First-principles data

The oxygen self-interstitial adjacent to a molybdenum substitutional on indium in bixbyite indium sesquioxide (charge 0, spin 1/2, on the In site with 6 O at a mean 2.19 Å, about C1 symmetry, nucleus: In with 6 O at 2.13 to 2.31 Å, 3.31 Å from the atom with the most spin) was studied in HSE06 hybrid DFT, where its ¹¹⁵In nuclear quadrupole coupling constant equals 187 MHz, its electric field gradient asymmetry parameter equals 0.07, its Voronoi spin population of the atom equals 0.009 electrons, its site-projected net spin of s character (PAW sphere) equals 0.007 electrons, its p contribution to the site's PAW-sphere spin magnetisation equals 0.004 electrons and its Nd↑ − Nd↓ in the atom's PAW sphere equals 0.001 electrons.